## Ni$_5$La$_2$Si$_4$ (#69)
r2SCAN results
electronic density of states at the Fermi level N(E$_F$): 0.70 per eV per atom